Calculated properties

HSE06 on r2SCAN geometries predicts that Zn2SnO4 (P4122), with 12.5% of Zn replaced by Al (3.1 × 10^21 cm^-3) (periodic supercell, dopant charge state q = 0, site next to 6 O, undoped r2SCAN cell parameters, SOC not included) (remark: not checked against measurements) has a Fermi level above the conduction band edge of 1.973 eV. DFT-r2SCAN predicts that Sc on Si's site in NiSi (Pnma) has a Bader charge of Sc of 1.54 e, a magnetic moment of Sc of 0 μB, a relaxation volume of 7.4 Å³, a shortest Sc-Ni distance of 2.42 Å and a shortest Sc-Si distance of 2.78 Å. DFT-HSE06 gives C substituting for O, with extra H, close to the interface of amorphous Al2O3 with bixbyite-type In2O3(001) (distance from interface 1 into the amorphous Al2O3: 0.4 Å) (remark: one site in one model; the passivant doesn't stay bonded at the defect) a net spin moment (charge state +5) of 0.00 μB. DFT-HSE06 gives interstitial Pt in InAl3As4 (No. 215) (ordered alloy) (remark: a lower state may be missing; this method missed its lab check on levels) a zero phonon line (electron capture at charge +1) of 1.74 eV, a relaxation energy (electron capture at charge +1) of 0.42 eV, a mean phonon energy (electron capture at charge +1) of 23 meV, a lower bound on the Huang Rhys factor (electron capture at charge +1) of 18.4, a classical barrier to nonradiative capture (electron capture at charge +1) of 1.04 eV and an emission peak if radiative (electron capture at charge +1) of 1.32 eV. RPBE gives an ordered alloy with Ge substituting for 1 of 16 Mo atoms in Mo (No. 229) (Mo15Ge (Pm-3m), neutral cell, [100] uniaxial tension with lateral and shear stresses relaxed) a true tensile stress (at 15% tensile strain) of 21.4 GPa. DD-PBE0 on HSE06 geometries predicts that interstitial Pt in wurtzite GaN (P63mc) (charge +3, spin 1/2, about C1 symmetry, nucleus: Ga with 4 N at 1.82 to 2.22 Å, 1 Pt at 2.40 Å and 2 Ga at 2.63 to 2.73 Å, 2.4 Å from the atom with the most spin) (remark: this charge is never the stable one) has a quadrupole coupling eQVzz/h of ⁶⁹Ga of -58.4 MHz and a net spin on the atom (in its Voronoi cell) of -0.005 electrons. ωB97M(2) with measured sublimation enthalpies predicts that the reaction Ir(MeCp)(chd)(g) + 12 H2O(g) → Ir(s) + C6H6(g) + 6 CO2(g) + 33/2 H2(g) (chd: 1,3-cyclohexadiene) (remark: the same calculation in ωB97M-V missed its lab check) has a reaction enthalpy at 298 K of 4.91 eV. r2SCAN with HSE06 band edges + a polaron self-interaction correction gives Sc substituting for Ge in rutile GeO2 (optimal growth conditions for doping, Sc at -8.15 eV and Ge at -3.25 eV on a chemical-potential scale where the pure elements are 0) (remark: not checked against measurements) a formation energy with Fermi level at valence band top (charge 0) of 2.70 eV. ωB97X-D3(BJ) predicts that W(OH)Cl4 + H2O → W(OH)2Cl3 + HCl (gas-phase protonolysis) has an activation entropy at 298 K and 1 bar (from separated reactants, doublet path) of -157.8 J/(mol K) and a zero-point contribution to the activation enthalpy (from separated reactants, doublet path) of -2.8 kJ/mol. rev-vdW-DF2 gives inward diffusion of N at the Sc-terminated ScSi(010) surface (axes c < a < b, 1.7 N atoms/nm², from its most stable site up to 2.15 Å deep to that 2.15 to 4.3 Å deep) (remark: not checked against measurements; not the effective barrier, as the route passes a lower minimum that would trap the atom) an energy of the saddle point relative to the starting site (without zero-point energy) of 0.52 eV. DD-PBE0 on HSE06 geometries predicts that vanadium substituting for Zr in monoclinic ZrO2 (No. 14) (charge 0, spin 1/2, about C1 symmetry, nucleus: O with 1 V at 1.87 Å and 2 Zr at 2.09 to 2.18 Å, 1.87 Å from the atom with the most spin) has an isotropic ¹⁷O hyperfine coupling a of 4.11 MHz, an axial ¹⁷O hyperfine coupling b (A∥ = a + 2b) of -6.34 MHz, a quadrupole coupling eQVzz/h of ¹⁷O of -2.36 MHz and a net spin on the atom (in its Voronoi cell) of 0.015 electrons. HSE06 (partly with r2SCAN force constants) + T-matrix and Boltzmann transport predicts that Sn substituting for Zn in ZnInGaO4 (No. 160) (modeled as ordered, q = +2 defects at 1E20/cm³, no phonon scattering by electrons or holes) (remark: the same calculation in r2SCAN missed its lab check on dopants that give free carriers; the real, disordered material conducts heat much less well) has a mean phonon-defect scattering rate from the mass change alone (1.5 THz) of 0.45 ns⁻¹. RPBE on rescaled r2SCAN geometries gives B bound to the Al vacancy in Ni2Al3 (No. 164) (lowest-energy V_Al site, B coordination: 6 Ni + 6 Al, incl. E_f(V_Al), μ_B from B2H6 with H2 released, μ_Al from pure Al) (remark: not checked against measurements) a solution energy (without zero-point energy) of 2.16 eV and a solution energy (with zero-point energy from r2SCAN) of 1.78 eV. r2SCAN-D4/SMD//B3LYP-D4 predicts that aqueous-phase scission of the silicon–oxygen bond in Si(OSiH3)(OH)2-OSiH3 (a molecular model for SiO2) by the OH⁻ ion (associative attack at 1 molar etchant, with 4 more water molecules included explicitly) (remark: this method missed its lab check; the change with temperature is unreliable) has a log10 of the Eyring rate per bond in s⁻¹ (80 °C, 1 mol/L of etchant) of 2.9. DD-PBE0 on HSE06 geometries gives the Y-N pair (Y_Al–N_i) in AlN (charge 0, spin 1/2, about Cs symmetry, nucleus: Al with 4 N at 1.85 to 1.90 Å, 4.41 Å from the atom with the most spin, mean of 2 alike) (remark: the isotropic part lacks core polarization) an isotropic ²⁷Al hyperfine coupling a of 2.62 MHz and an axial ²⁷Al hyperfine coupling b (A∥ = a + 2b) of 0.49 MHz. TASK on r2SCAN+rVV10 geometries gives a slab of Pca2_1 Hf0.5Zr0.5O2(111) in contact on both sides with the (111) surface of short-circuited iridium electrodes (6 cation planes thick, ordered alloy, fcc Ir strained to fit the film, abrupt single-domain model, polarization counted from cubic fluorite, with 1/2 O removed and 1/2 N added for each outermost cation at its top interface, polarized away from the top interface) (remark: the same calculation in HSE06 missed its lab check) an electron barrier (interface that the polarization points away from) of 2.38 eV, an electron barrier (interface that the polarization points toward) of 2.72 eV, a hole barrier (interface that the polarization points away from) of 2.94 eV and a hole barrier (interface that the polarization points toward) of 2.60 eV. TASK on r2SCAN geometries gives AlP (F-43m) at 6.25% O occupancy of the P site (1.5×10²¹ O atoms per cm³) (periodic impurity array (q = 0), undoped r2SCAN latt. params., site sym. 3m, w/o SOC) (remark: not checked against measurements) a share of the conduction band edge on O of 1.7 % and a spin splitting of the conduction band edge (minority minus majority) of -0.083 eV. CCSD(T) with a fixed core hole on r2SCAN+rVV10 geometries gives a C atom (bonded to 3 H and N; one of 3 alike) of gaseous trihydrido(trimethylamine)aluminium (AlH3(NMe3)) (isolated gas-phase molecule) (remark: its lab check passed, but lacked some of these elements) a core-level C 1s binding-energy shift (relative to C bonded to 4 H in gaseous CH4) of 1.40 eV. r2SCAN+rVV10 gives the etch step (*Si)2(*SiI)SiI + H2O(g) → (*Si)2SiI(OH) + *SiHI (H2O breaking the Si-Si dimer bond) on silicon (100) surface in the 2×1 reconstruction with one iodine atom at each end of every dimer (simulation box with 1.18 nm² in-plane area) (remark: includes the strain of a crowded layer) a zero-point correction to the activation barrier (from the adsorbed state) of -0.10 eV, a zero-point correction to the transition-state energy (relative to the separated reactants) of -0.06 eV, a zero-point correction to the adsorption energy before reaction of 0.04 eV and a zero-point correction to the reaction energy (from the separated reactants to the product) of 0.01 eV. transition-state theory on r2SCAN+rVV10 gives the reaction O-SiH2(NEt2)* + NH3 → O-SiH(NH2)(NEt2)* + H2 (co-reactant's ligand exchange; following O-H* + SiH2(NEt2)2 → O-SiH2(NEt2)* + HNEt2; the grafted Si is bonded to one O of the surface) on (101) face of α-cristobalite (SiO2) bearing 4.9 single silanols (≡Si–OH) per square nanometre (simulation box cross-sectional area: 1.63 nm2) (remark: this method missed its lab check on barriers; a higher saddle may lie on the way) a log10 of the rate constant of crossing the barrier in s⁻¹ (from the adsorbed state, 300 °C) of 0.6 and a log10 of the rate constant of crossing the barrier in s⁻¹ (from the adsorbed state, 400 °C) of 2.2. ωB97M-V/C-PCM//B3LYP-D4 predicts that aqueous-phase scission of the silicon–nitrogen bond in Si(CH3)2(NH2)-NHSiH3 (a molecular model for SiCN) by the H2F3⁻ ion (associative attack at 1 molar etchant, with 3 more water molecules included explicitly) (remark: this method missed its lab check; in ωB97M-V/SMD it lies below a neighboring minimum, so is no barrier from that side) has a Gibbs energy of the fourth transition state relative to the separated reactants (Si-N breaks, 25 °C) of -2.6 kJ/mol. r2SCAN on HSE06 geometries predicts that the Zr-H pair (Zr_Al–H_i) in corundum (Al2O3) (charge -2, spin 1, about C3 symmetry, nucleus: Al with 6 O at 1.81 to 1.99 Å, 3.64 Å from the atom with the most spin, mean of 3 alike) (remark: the isotropic part lacks core polarization) has an isotropic ²⁷Al hyperfine coupling a of 11.0 MHz and an axial ²⁷Al hyperfine coupling b (A∥ = a + 2b) of 0.56 MHz. DFT-r2SCAN gives an O vacancy with 2 N in place of 2 O beside it near the interface of SiO2 on the polar faces of GaN (0.7 Å deep in a-SiO2 on Ga-face GaN (0001), interface 1) (remark: one site in one model; the defect moves or rebonds away from this site; includes a wider rearrangement of the stack; not checked against measurements) a passivation reaction energy (negative if exothermic) exchanging atoms with N2 molecules and O2 molecules (Fermi level at mid-gap of GaN) of 7.18 eV. rev-vdW-DF2//r2SCAN+rVV10 predicts that the ligand transfer F* + CCl4 → Cl* + CFCl3, which hands Cl to a top In atom (originally bonded to 6 F) on InF3(01-12) (1.17 nm² cell) (remark: r2SCAN+rVV10 missed its lab check on barriers; includes a rearrangement after desorption; the saddle may be that of another motion) has an overall barrier (largest rise from any state to a later one, desorption included) of 0.97 eV. DD-RSH-CAM predicts that C on Al's site in Ga3AlP4 (P-43m) (an ordered alloy) (remark: this method missed its lab check) has a transition level above valence band (+1/-1) of 1.66 eV and a transition level below conduction band (+1/-1) of 0.72 eV. RPBE//r2SCAN+rVV10 gives the removal of one surface atom as NF3(g) on F-covered ZrN(100) at a coverage of 19.1 F atoms/nm², starting from the clean surface (periodic surface cell, 0.84 nm² in area) (remark: not checked against measurements; a rebuilt layer, which a real surface needn't reach; an upper bound; the slab may be too thin) a removal energy (at the easiest site found, with any ligands taken from the surface) of 8.62 eV. HSE06 on r2SCAN geometries predicts that a Ga atom (bonded to 5 O at 1.89 to 2.07 Å) in amorphous In-Ga-Zn oxide (In:Ga:Zn = 3:2:1) (defect-free, quenched sample 3) (remark: such values missed their lab check; a learned potential made the glass) has a quadrupole coupling C_Q of ⁷¹Ga of 9.1 MHz. DFT-r2SCAN gives a Zn atom (bonded to 4 O; 3.65 Å from the defect) (the higher in shift of 2 such) at interstitial H (charge +1; as a hydroxyl; nearest metals Ga at 2.4 Å, Zn at 2.4 Å, Ga at 3.0 Å, Zn at 3.1 Å and Zn at 3.5 Å) in amorphous Ga-Zn mixed oxide with a molar Ga-to-Zn ratio of 1:1 (remark: not checked against measurements; a learned potential made the glass; without the cell's charged background, about 0.2 eV higher per unit of positive charge; with the core hole its sign may differ) an initial-state Zn 1s binding-energy shift (relative to its element's mean in the defect-free film) of 0.37 eV and an initial-state Zn 1s binding-energy shift (relative to the same atom without the defect) of -0.01 eV. HSE06 band edges on the r2SCAN+rVV10 line-up gives a shorted capacitor of polar (Pca21) Hf0.5Zr0.5O2 (001) between Ti-ended TiN(111) electrodes (8 cation planes thick, ordered alloy, rock-salt TiN strained to fit the film, abrupt single-domain model, polarization counted from cubic fluorite, with Ru in place of the metal of the electrode's first plane at its top interface, polarized toward the top interface) (remark: this method missed its lab check) an electron barrier (interface that the polarization points away from) of 1.57 eV, an electron barrier (interface that the polarization points toward) of 3.10 eV, a hole barrier (interface that the polarization points away from) of 4.26 eV and a hole barrier (interface that the polarization points toward) of 2.72 eV. RPBE//rev-vdW-DF2 gives cyclo[C(CH3)(SiH3)CHCHCHCH](ads) → cyclo[C(CH3)(SiH2)CHCHCHCH](ads) + H(ads) on Si-terminated ZrSi2(021), axes ordered c < a < b an energy of the transition state relative to the gas-phase reactant of 0.51 eV. PBEsol on HSE06 geometries gives interstitial H (charge +1; 2.1 Å into the amorphous InGaZn4O7 from the interface; nearest its centre are H at 0.0 Å, O at 1.0 Å and O at 2.4 Å) in a stack of bilayer of a-Al2O3 on top of a-InGaZn4O7 (remark: atoms' shifts narrowly missed their lab check; one small model of the interface) an initial-state O 1s binding-energy shift caused by the defect (one atom 1.0 Å from the defect's centre) of 1.63 eV, an initial-state O 1s binding-energy shift caused by the defect (mean over 2 atoms 2.4 Å from the defect's centre) of 0.31 eV, an initial-state Zn 2p binding-energy shift caused by the defect (one atom 2.4 Å from the defect's centre) of 0.22 eV, an initial-state Zn 2p binding-energy shift caused by the defect (one atom 2.5 Å from the defect's centre) of 0.31 eV, an initial-state In 3d binding-energy shift caused by the defect (one atom 2.5 Å from the defect's centre) of 0.40 eV and an initial-state O 1s binding-energy shift caused by the defect (one atom 2.6 Å from the defect's centre) of 0.16 eV. DFT-r2SCAN predicts that an In atom (bonded to 5 O; 3.04 Å from the defect) at an O vacancy (charge +2; the missing O was bonded to 2 In and 1 Ga; nearest metals Ga at 2.2 Å, In at 2.3 Å, In at 2.4 Å, Zn at 3.0 Å and In at 3.0 Å) in amorphous 4:1:1 indium-gallium-zinc oxide (remark: such values missed their lab check, which had only other elements; a learned potential made the glass; includes a lasting rearrangement of the glass) has a quadrupole coupling C_Q of ¹¹⁵In of 240 MHz and a field-gradient asymmetry η of 0.46.